Calculated properties

According to r²SCAN+rVV10, InMg2AgSe4 (I-42m, #121) has a modulus of rigidity of 14.5 GPa, a modulus of elasticity of 39.9 GPa, a Poisson ratio of 0.37, a crystallographic density Dx of 4.55 g/cm3, an incompressibility K of 51.9 GPa and a universal anisotropy of 1.2.
At the r²SCAN level, Cr6CN3 (R3, #146) shows an average volume of chromium atoms by Bader partitioning of 9.8 Å^3, an average volume of carbon atoms by Bader partitioning of 10.2 Å^3 and an average volume of nitrogen atoms by Bader partitioning of 9.4 Å^3.